crystal  space group  method  calculated minimum vertical gap between the valence and conduction bands [eV]  calculated electronic band gap Eg with SOC included [eV]
(NH4)2Cd(NH3)2(C2O4)Cl2  P2/c  HSE06  5.10  4.84